rev-vdW-DF2 run on GeBi2Sb2I2 [No. 166], under biaxial strain of -1.6% in the (0001) plane finished: strain energy Es = 3.870 meV per atom, mean in-plane stress (negative in compression) = -1.147 GPa
GGA-PBE run on TiSi2O6 [No. 5], under biaxial strain of -1.5% in the (001) plane finished: strain energy Es = 1.400 meV per atom, mean in-plane stress (negative in compression) = -0.975 GPa
PET-OMat-S (machine-learned potential) run on corundum-type Mg4Ta2O9, under biaxial strain of -1.5% in the (11-20) plane finished: strain energy Es = 4.397 meV per atom, mean in-plane stress (negative in compression) = -4.437 GPa
MACE-MPA-0+D3(BJ) (machine-learned potential) run on Cd4Zn4STe7 [No. 8], +2% (100) biaxial strain, out-of-plane dimension fixed finished: strain energy Es = 7.470 meV per atom, mean in-plane stress (negative in compression) = 1.875 GPa
MACE-MPA-0 (machine-learned potential) run on BaMnPBi [No. 139], uniaxial strain ε = -1.5% along [001] (remark: not the ground state) finished: strain energy Es = 1.289 meV per atom, longitudinal stress in uniaxial tension (+) or compression (−) = -1.026 GPa
PET-OMAD-S (machine-learned potential) run on LaAgW2O8 [C2/m], -1% biaxial strain in the (001) plane finished: strain energy Es = 0.814 meV per atom, mean in-plane stress (negative in compression) = -0.903 GPa
PET-MAD-S 1.6 (machine-learned potential) run on Ga2NP [No. 115], -3.6% strain along [100], no Poisson relaxation finished: strain energy Es = 14.91 meV per atom, longitudinal stress in uniaxial tension (+) or compression (−) = -8.632 GPa
PET-OMat-S+D3(BJ) (machine-learned potential) run on pyrargyrite Ag3SbS3 [R3c], -1.2% biaxial strain in the (0001) plane finished: strain energy Es = 0.449 meV per atom, mean in-plane stress (negative in compression) = -0.244 GPa
PET-OMat-S (machine-learned potential) run on Cd2PCl [No. 160], under biaxial strain of +2.4% in the (0001) plane finished: strain energy Es = 9.095 meV per atom, mean in-plane stress (negative in compression) = 1.955 GPa
GGA-PBE run on Sn3GeSi2N8 [No. 6], under biaxial strain of +1% in the (100) plane finished: strain energy Es = 1.608 meV per atom, mean in-plane stress (negative in compression) = 1.983 GPa
PET-OMAD-S+D3(BJ) (machine-learned potential) run on Cd2STe [No. 156], uniaxial strain ε = -0.5% along [11-20] finished: strain energy Es = 0.084 meV per atom, longitudinal stress in uniaxial tension (+) or compression (−) = -0.198 GPa
GGA-PBE run on In2GaAsSb2 [No. 156], uniaxial strain ε = +1% along [1-100] finished: strain energy Es = 0.439 meV per atom, longitudinal stress in uniaxial tension (+) or compression (−) = 0.528 GPa
PET-OMat-S (machine-learned potential) run on WNi [No. 123], under biaxial strain of -2.4% in the (001) plane finished: strain energy Es = 13.09 meV per atom, mean in-plane stress (negative in compression) = -5.787 GPa
PET-OMAD-S+D3(BJ) (machine-learned potential) run on O1-nickel dioxide, +1.5% (0001) biaxial strain, out-of-plane dimension fixed finished: strain energy Es = 5.596 meV per atom, mean in-plane stress (negative in compression) = 5.971 GPa
PET-MAD-S 1.6 (machine-learned potential) run on Sn3Ge3N8 [No. 174], under biaxial strain of +2% in the (0001) plane finished: strain energy Es = 9.361 meV per atom, mean in-plane stress (negative in compression) = 5.274 GPa
CHGNet 0.3.0 (machine-learned potential) run on BST50 [No. 225], uniaxial strain ε = -2% along [001] finished: strain energy Es = 3.402 meV per atom, longitudinal stress in uniaxial tension (+) or compression (−) = -4.435 GPa